When Ta–O bond cleavage in TaO(OH)₂-OTaO(OH)₂ (a cluster model of Ta₂O₅) by HF in aqueous solution (2 additional explicit water molecules, 1 M etchant, pathway in which the metal first binds the incoming group) is calculated with ωB97M-V/C-PCM//B3LYP-D4 (remark: this method missed its lab check; in ωB97M-V/SMD it lies below a neighboring minimum, so is no barrier from that side; includes the metal's uptake of water; the metal may hold too few waters; forms with a further bridge, which can be much lower, were left out), the Gibbs energy of the first transition state relative to the separated reactants (Ta-F forms and H transfer, 25 °C) is -70.0 kJ/mol.
We ran transition-state theory on r2SCAN+rVV10 on one Cl2 molecule in amorphous TiSi2O6 (at one cell's bottleneck, in a ring of 1 Ti, 5 Si and 6 O atoms, centred 1.86 Å from the nearest atom of the undisturbed glass, closest contact Cl to O 2.69 Å) (remark: not checked against measurements; a learned potential made the glass; may hold only below about 10^3 Pa; for the intact gas, which may also react with the glass; uncertain by an order of magnitude or more; a real film may be far more permeable) and found that its log10 of the permeability in mol/(m s Pa) (that cell's, dilute gas, 25 °C) is -50.2.
When aqueous Si-Ge scission with F⁻ as the etching species (Si(OH)₂F-GeH₃ cluster for SiGe) (associative pathway, 3 additional explicit waters, etchant concentration 1 mol/L) is calculated with LC-ωPBE-D3(BJ)/SMD//B3LYP-D4 (remark: this method missed its lab check), the Gibbs energy of the product complex relative to the separated reactants (25 °C) is -83.3 kJ/mol.
We ran RPBE//rev-vdW-DF2 on CHOH adsorbed on Ru(0001) precovered with 2.9 tmm per nm² (1.02 nm² cell, tmm: trimethylenemethane) (remark: the same calculation in rev-vdW-DF2 missed its lab check on clean surfaces; an adsorbed state may be short-lived) and found that its formation energy (against CH4(g), H2O(g) and H2(g)) is 3.00 eV and its change in adsorption energy from the clean surface (positive if weaker) is 1.03 eV.
When diffusion of the pair of substitutional Sb and a vacancy on Si sites along the coincidence interface of tetragonal MoSi2(110) with Si-terminated 3C-SiC(111) (4:9 heterointerface supercell, azimuthal angle 0.1°, misfit strain of -2% and -2.3% accommodated in SiC) is calculated with RPBE (remark: the same calculation in r2SCAN missed its lab check; an idealized interface), the migration barrier (along [-111]) is 1.78 eV, the migration barrier (in the plane, perpendicular to [-111]) is 1.78 eV, the migration barrier in the easiest direction minus the bulk's is 0.89 eV and the migration barrier in the easiest direction minus the bulk's, plus the segregation energy is -0.18 eV.
When interstitial F in wurtzite CdSe (space group P63mc) is calculated with r2SCAN+rVV10, the Bader charge of the F atom (defect charge +1) is -0.77 e.
We ran RPBE on rescaled rev-vdW-DF2 geometries on B in-diffusion at Al/Rh-terminated RhAl(110) (1.3 B atoms/nm², from the lowest-energy site within 2.15 Å below the surface to the lowest-energy site at a depth of 2.15–4.3 Å) (remark: not checked against measurements) and found that its overall barrier (without zero-point energy) is 2.14 eV.
When polar o-HfO₂ co-doped with cation-site V (12.5%) and anion-site N (6.25%) (at zero stress, single quasirandom Hf₂₈V₄O₆₀N₄ supercell without domain walls, tensor axes: 1 long axis, 3 along P (P = 0 in fluorite)) is calculated with r²SCAN (remark: not checked against measurements), the elastic constant C44 is 81 GPa, the elastic constant C55 is 42 GPa and the elastic constant C66 is 90 GPa.
We ran r2SCAN+rVV10 on Ge/Ti co-doped tetragonal ZrO₂ (P42/nmc) with 3.12% Ge and 3.12% Ti on the cation sites (zero external stress, random alloy modelled by one Zr₃₀GeTiO₆₄ SQS) (remark: this method missed its lab check) and found that its energy relative to the polar Pca21 phase is -3.7 meV per formula unit.
When vacancy-mediated migration of beryllium in Ti (titanium) (space group P6₃/mmc, No. 194) (replacing titanium, with a titanium-site vacancy as its partner) is calculated with r²SCAN (remark: this method missed its lab check on differences between solutes), the activation energy of diffusion with equilibrium vacancies is 3.37 eV and the activation energy of diffusion at a fixed vacancy concentration is 1.03 eV.
When a knocked-on antimony atom in AlSb (aluminium antimonide) (space group F-43m, No. 216) (single 14.3 eV recoil along [0.17 -1 0.01] in a 144-atom cell at 0 K, 4-fold Al coordination, launched 48° from the vector to a bonded neighbour, initial line of flight passing 1.8 Å from the Al atom 4.8 Å ahead) is calculated with RPBE on r2SCAN geometries (remark: not checked against measurements), the potential energy over the perfect crystal's (at the trajectory's highest frame) is 10.08 eV.
When a chlorine–silver defect pair (Cl_Te–Ag_Cd) in zinc-blende cadmium(II) telluride (q = 0, C3v) is calculated with RPBE at r2SCAN's lattice, the mean distance from Cl to 3 Cd neighbours (for the defect's Cl, 64-site cell, one k-point) is 2.773 Å.
When a free-standing (-111) film of 6 cation layers cut from monoclinic (P21/c) Hf0.5Zr0.5O2 (Hf and Zr in alternate planes, bare, doped with 1 N for O and 1 F for O per 44 Å² cell, dopants in the second cation layer) is calculated with one-shot HSE06 on r2SCAN+rVV10 orbitals and geometries (remark: not checked against measurements; the k-mesh can miss a band edge), the ionisation energy (face near the dopants) is 7.66 eV, the ionisation energy (far face) is 7.59 eV, the electron affinity (face near the dopants) is 2.50 eV, the electron affinity (far face) is 2.42 eV and the theoretical band gap (counting any surface states) is 5.17 eV.
We ran harmonic transition-state theory on r2SCAN+rVV10//rev-vdW-DF2 on MoCl₄* → MoCl₃* + Cl* on I-precovered, Si-terminated tetragonal MoSi₂(112) (5.6 I/nm²) (supercell area of 1.24 nm²) (remark: the same calculation in rev-vdW-DF2 missed its lab check on clean surfaces' barriers; the surface itself rearranges; the layer rearranges into a higher form than its reference, and a lower one may exist; the barrier may be too high, as the path starts above the reactants' lowest state; the saddle has no imaginary mode on a rigid slab; the search may have missed a lower arrangement of the layer; may be too fast, as any rise to the separated fragments isn't counted) and found that its log10 of the forward rate constant in s⁻¹ (200 °C) is 3.7, its log10 of the forward rate constant in s⁻¹ (300 °C) is 5.1 and its log10 of the forward rate constant in s⁻¹ (400 °C) is 6.1.
We ran HSE06 on a silicon–arsenic defect pair (Si_Ge–As_Ge) in rutile germanium(IV) oxide (charge 0, spin 1/2, about C2v symmetry, nucleus: Si with 6 O at 1.78 to 1.86 Å, part of the defect, 2.86 Å from the atom with the most spin) (remark: this charge is never the stable one; the isotropic part lacks core polarization) and found that its principal ²⁹Si hyperfine value (smallest in size) is -17.3 MHz, its principal ²⁹Si hyperfine value (middle in size) is -17.8 MHz and its principal ²⁹Si hyperfine value (largest in size) is -18.3 MHz.
We ran r2SCAN+rVV10 on one H2O molecule in amorphous-phase ZrSiO₄ (at one cell's bottleneck, in a ring of 4 Zr, 3 Si and 7 O atoms, centred 2.29 Å from the nearest atom of the undisturbed glass, closest contact H to O 1.90 Å, at the transition state) (remark: a learned potential made the glass; for the intact gas, which may also react with the glass) and found that its harmonic wavenumber of the guest with the glass held still (highest mode) is 3750 cm-1, its harmonic wavenumber of the guest with the glass held still (2nd highest mode) is 3650 cm-1, its harmonic wavenumber of the guest with the glass held still (3rd highest mode) is 1610 cm-1, its harmonic wavenumber of the guest with the glass held still (4th highest mode) is 590 cm-1, its harmonic wavenumber of the guest with the glass held still (5th highest mode) is 490 cm-1 and its harmonic wavenumber of the guest with the glass held still (6th highest mode) is 400 cm-1.
We ran r2SCAN+rVV10 on perovskite CaTiO₃:In,Ta (1 In_Ti + 1 Ta_Ti per 8 f.u.) (most stable configuration found, fully relaxed, P1 symmetry, pseudocubic a ≤ b ≤ c) (remark: this method missed its lab check; the cell is polar, so this may be a frozen ferroelectric's response) and found that its soft-mode frequency along a is 79 cm-1, its soft-mode frequency along b is 94 cm-1, its soft-mode frequency along c is 79 cm-1, its soft-mode share of the ionic permittivity along a is 0.40, its soft-mode share of the ionic permittivity along b is 0.17 and its soft-mode share of the ionic permittivity along c is 0.33.
When the reaction Ir(EtCp)(CO)2* → Ir(CO)2* + (EtCp)* on Ir(111) precovered with 1.9 (EtCp) per nm² (1.61 nm² cell) is calculated with r2SCAN+rVV10//rev-vdW-DF2 (remark: the same calculation in rev-vdW-DF2 missed its lab check on clean surfaces' barriers; the barrier may be too high, as the path starts above the reactants' lowest state), the energy of the transition state relative to the gas-phase reactant is -2.76 eV and the energy of the transition state less that on the clean surface, both relative to the gas is 1.04 eV.
We ran HSE06 ΔSCF on r2SCAN geometries on Cl on O's site next to Mg on Ga's site in β-Ga2O3 (space group C2/m) (charge 0, on the Ga site with 6 O at 1.94 to 2.07 Å and the O site with 3 Ga at 1.84 to 1.94 Å, atom: Ga with 3 O at 1.80 to 1.82 Å and 1 Cl at 2.24 Å, 2.2 Å from the defect) (remark: such values missed their lab check, which had only other elements) and found that its core-level Ga 2p binding-energy shift (relative to the same site in the perfect crystal) is 0.65 eV and its core-level Ga 2p binding-energy shift (relative to the mean over Ga's sites in the perfect crystal) is 0.70 eV.
When a Zn atom (bonded to 5 O; 3.96 Å from the defect) at an O vacancy (charge 0; the missing O was bonded to 1 Ga and 3 Zn; nearest metals Zn at 1.5 Å, Zn at 1.6 Å, Zn at 1.9 Å, Ga at 1.9 Å and Zn at 3.7 Å) in amorphous Ga-Zn mixed oxide with a molar Ga-to-Zn ratio of 1:1 is calculated with r²SCAN (remark: not checked against measurements; a learned potential made the glass; with the core hole its sign may differ), the initial-state Zn 1s binding-energy shift (relative to its element's mean in the defect-free film) is -0.18 eV and the initial-state Zn 1s binding-energy shift (relative to the same atom without the defect) is 0.05 eV.
When the reaction Ni(tmeda)(CH3)Cl* + H* → Ni(tmeda)Cl* + CH4* on Al-terminated NiAl(100) (tmeda: tetramethylethylenediamine) is calculated with rev-vdW-DF2, the Ni-C distance in the transition state (breaking bond) is 3.13 Å, the C-H distance in the transition state (forming bond) is 1.46 Å, the magnitude of the transition state's imaginary frequency (rigid slab) is 1299 cm-1, the net Bader charge on the adsorbate in the transition state is -2.50 e and the zero-point correction to the forward barrier is 0.00 eV.
When vacancy-mediated migration of iron in Ni₃Si (trinickel silicide) (space group Pm-3m, No. 221) (replacing nickel, with a nickel-site vacancy as its partner) is calculated with r²SCAN (remark: this method missed its lab check; an upper bound), the activation energy of diffusion at a fixed vacancy concentration is 1.09 eV.
When Bi on Sn's site in rutile SnO2 (space group P42/mnm) (charge 0, spin 1/2, about D2h symmetry, nucleus: Sn with 6 O at 2.06 to 2.07 Å, 4.75 Å from the atom with the most spin, mean of 4 alike) is calculated with r2SCAN on HSE06 geometries (remark: the isotropic part lacks core polarization), the isotropic ¹¹⁹Sn hyperfine coupling a is -64.9 MHz and the axial ¹¹⁹Sn hyperfine coupling b (A∥ = a + 2b) is -0.15 MHz.
When F on O's site next to a vacancy of O in hexagonal La2O3 (space group P-3m1) (charge -1, spin 1, on the O site with 6 La at a mean 2.73 Å and the O site with 4 La at a mean 2.39 Å, about Cs symmetry, nucleus: La with 6 O at 2.31 to 2.75 Å and 1 F at 2.93 Å, 3.71 Å from the atom with the most spin) is calculated with HSE06 (remark: hardly checked against measurements for such a metal; the orbital term is left out, and may be large; the isotropic part lacks core polarization), the isotropic ¹³⁹La hyperfine coupling a is 95.6 MHz and the axial ¹³⁹La hyperfine coupling b (A∥ = a + 2b) is 10.3 MHz.
When a 6-atom Ni cluster on bare wurtzite ZnO(10-10) (lowest form found, unreacted with the surface) is calculated with HSE06+D3(BJ)//r2SCAN+rVV10 (remark: the same calculation in r2SCAN+rVV10 missed its lab check), the binding energy per atom against free atoms (positive if bound) is 2.81 eV and the energy to split into adsorbed clusters of 4 and 2 atoms is 1.21 eV.
When a silicon vacancy (V_Si) in the vicinity of the Si(001)-Si₂N₂O interface (0.9 Å into the Si from interface 2, at a site bonded to 1 N + 1 O + 2 Si) is calculated with HSE06 (remark: one site in one model; its rebonding leaves an atom further out short of a bond), the net spin moment (charge state +2) is 0.00 μB and the shortest distance across the vacancy, O-Si (charge state +2) is 1.67 Å.
When an O atom (bonded to 1 Si at 1.70 Å, 1 Hf at 2.11 Å and 1 Zr at 2.24 Å; 2.4 Å from the defect's centre; 0.4 Å into the orthorhombic Hf0.5Zr0.5O2 from the interface) at an O vacancy with 2 La in place of Zr and Hf beside it (charge 0; 0.8 Å into the orthorhombic Hf0.5Zr0.5O2 from the interface) in a stack of orthorhombic-phase (100) Hf₀.₅Zr₀.₅O₂ on top of a-SiO₂ is calculated with PBEsol ΔSCF on HSE06 geometries (remark: atoms' shifts narrowly missed their lab check; one small model of the interface; the alloy is an ordered stand-in), the core-level O 1s binding-energy shift (relative to the same atom without the defect) is 0.36 eV, the initial-state part of the O 1s shift (relative to the same atom without the defect) is 0.49 eV and the final-state (screening) part of the O 1s shift (relative to the same atom without the defect) is -0.13 eV.
We ran HSE06 on V_O–N complex near the a-La₂O₃/a-SiO₂ interface (depth in a-La₂O₃ = 0.5 Å, relative to interface 1) (remark: one site in one model; the glass itself may hold the carrier; a lower electronic state wasn't relaxed; includes a wider rearrangement of the stack; this method missed its lab check) and found that its transition level above valence band of amorphous La2O3 (+3/+2) is 0.25 eV.
We ran rev-vdW-DF2//r2SCAN+rVV10 on the etch step *Ta + *OH + HF(g) → *Ta-F + H2O(g) (HF turning OH into H2O) on amorphous Ta2O5 with 4.7 OH per nm² (at a site with one Ta that starts bonded to O at 1.90, O at 1.90, O at 1.90, O at 2.04, O at 2.09 and O at 2.10 Å, 1.27 nm² cell) (remark: not checked against measurements; a higher saddle may lie on the way; one patch of a glass that a learned potential made; the saddle covers only a later part of the step; the surface is metastable, as it has a lower form) and found that its transition-state energy (relative to the separated reactants) is -0.48 eV.
When an O atom (bonded to 3 Ga; to 4 Ga without the defect; 3.06 Å from the defect) at interstitial H (charge -1; as a hydroxyl; nearest metals Ga at 2.3 Å, Ga at 2.5 Å, Ga at 2.6 Å, Zn at 2.7 Å and Ga at 2.9 Å) in amorphous Ga-Zn mixed oxide with a molar Ga-to-Zn ratio of 5:1 is calculated with r²SCAN (remark: not checked against measurements; a learned potential made the glass; metals trap two of the electrons; without the cell's charged background, about 0.2 eV higher per unit of positive charge; with the core hole its sign may differ), the initial-state O 1s binding-energy shift (relative to its element's mean in the defect-free film) is 0.63 eV and the initial-state O 1s binding-energy shift (relative to the same atom without the defect) is -0.29 eV.
When an ordered monolayer of the carboxylic acid C13H10O2 (R-COOH → RCOO* + ½ H2, R = biphenyl-4-yl) on pristine (111) facet of Au is calculated with r2SCAN+rVV10 on rev-vdW-DF2 geometries (remark: this kind of calculation missed its lab check; without the herringbone reconstruction), the packing density with the lowest energy per molecule (out of 3.43, 3.92 and 4.58) is 4.58 molecules/nm².
When In at the Mo/β-Si₃N₄ coincidence phase boundary, (110) plane of Mo against (0001) plane of β-Si₃N₄ (most open Mo site, solute density 1/1.05 nm⁻², coincidence cell 15:2, twist 19.5°, ε(Si₃N₄) = 3.6%, 1.5%) is calculated with r²SCAN (remark: not checked against measurements; an idealized interface, with no sites tried inside the Si3N4), the segregation energy from a substitutional site in bulk Mo (negative if bound) is -1.13 eV.